| Compound | Symmetry | Case | Functional | Remark | Surface energy [J m⁻²] |
|---|---|---|---|---|---|
| V2FeCo | Fm-3m | (211) surface | r2SCAN+rVV10 | - | 3.14 |
| Li7SbTe2 | Imm2 | (110)-oriented surface | r2SCAN | - | 0.34 |
| Bi3GeIn4Li | P-43m | (100)-oriented surface | r2SCAN+rVV10 | - | 0.65 |
| cubic NaO3Sb | Fd-3m | (210)-oriented surface | r2SCAN | may be polar | 1.43 |
| Nb3Zn intermetallic | Pm-3n | (110)-oriented surface | r2SCAN | - | 2.27 |
| Ti5B4S3 | P-6m2 | (0001) surface | PBEsol | - | 2.01 |
| MoCo intermetallic | P2_1/m | (010)-oriented surface | r2SCAN | - | 2.62 |
| Zr4CoPd4Sn4 | P-43m | (110) surface | r2SCAN+rVV10 | - | 1.88 |
| Cs2Te (cesium telluride) | I-42d | (100)-oriented surface | r2SCAN+rVV10 | - | 0.15 |
| rhombohedral AgBiSe2 | R-3m | (0001)-oriented surface | r2SCAN+rVV10 | - | 0.56 |
| C5TaTc4WZr4 | P4mm | (100)-oriented surface | r2SCAN | - | 2.03 |
| Al2V3O6 | C2/m | (11-1) surface | r2SCAN+U | - | 1.48 |
| Rb3SbTe4 | Pnma | (120)-oriented surface | r2SCAN+rVV10 | - | 0.25 |
| Ir2WO6 (iridium tungsten oxide) | P321 | (11-21)-oriented surface | r2SCAN | may be polar | 1.72 |
| Fe6CoPt | Pm-3 | (210) surface | r2SCAN | - | 2.30 |
| CoNiGaAs (cobalt nickel gallium arsenide) | Pmn2_1 | (120)-oriented surface | r2SCAN | - | 1.51 |